DFT results

| Crystal | Symmetry | System | Method | Remark | Result |
|---|---|---|---|---|---|
| non-crystalline HfO2 with 6.7 surface OH groups per square nanometer | - | reaction [C2H3O2]* + Ru(EtCp)2 → EtCp* + [C2H3O2]Ru(EtCp)* (Ru(EtCp)2 = bis(ethylcyclopentadienyl)ruthenium) at a full inhibitor layer of acetic acid (bound by AcOH + OH* → C2H3O2* + H2O; 6.7 per nm²), less one molecule per cell,, surface cell area 1.19 nm², p = 10 Pa | transition-state theory on ωB97M-V//r2SCAN+rVV10 | not checked against measurements; from a constrained structure, not a true saddle; one patch of a glass that a learned potential made; with estimated vibrations | log10 of the rate constant of the reaction from the adsorbed state in s⁻¹ (250 °C) -32.8 |
| TiC(100)-supported Cu_4 cluster (bare support) | - | minimum-energy surface-parallel geometry | r2SCAN+rVV10 | - | shortest Cu-Cu distance within the cluster 2.38 Å; shortest distance to a surface C atom 1.91 Å; net Bader charge on the cluster 0.30 e; net Hirshfeld spin moment on the cluster 0.0 μB; adhesion energy against the free cluster frozen in this shape (positive if bound) 7.49 eV |
| CCCHCHCHO adsorbed on Cu(111) | - | - | rev-vdW-DF2 | this method missed its lab check | formation energy (against CH4(g), H2O(g) and H2(g)) 7.98 eV |
| BAs | F-43m | in shear on (111) along [-1-12], other stresses relaxed | r2SCAN | - | strain energy (at 21% shear strain) 251.9 meV/atom; strain energy (at 24.5% shear strain) 338.5 meV/atom; strain energy (at 25.8% shear strain) 372.9 meV/atom; strain energy (at 28% shear strain) 428.2 meV/atom; strain energy (at 31.5% shear strain) 506.2 meV/atom |
| isolated slab of 6 cation layers cleaved from bulk brookite TiO2 parallel to (001) | - | clean slab, indexed to a 9.2 × 5.4 × 5.1 Å bulk cell | one-shot HSE06 on r2SCAN+rVV10 orbitals and geometries | not checked against measurements | surface energy (mean of both faces) 0.94 J/m² |
| COH surface species on an Al3Ta(110) slab with aluminum termination | - | - | rev-vdW-DF2 | this method missed its lab check | formation energy (against CH4(g), H2O(g) and H2(g)) 2.38 eV |
| Al2Ca | Fd-3m | Cl on Ca's site | r2SCAN | not checked against measurements | formation energy relative to that of Cl's most stable site (extreme Al-rich limit, where a native defect costs no energy) 0.00 eV; formation energy relative to that of Cl's most stable site (extreme Ca-rich limit, where a native defect costs no energy) 2.68 eV; formation energy relative to that of Cl's most stable site (chemical potentials midway between their two extremes) 0.97 eV |
| the gas-phase abstraction Ru(dmbd)(CO)3 + OH → Ru(CH3C(CH2)C(CH2)CH2)(CO)3 + H2O | - | dmbd: 2,3-dimethylbutadiene | ωB97X-D3(BJ) | - | reaction entropy at 298 K and 1 bar 12.1 J/(mol K); zero-point contribution to the reaction enthalpy -2.8 kJ/mol |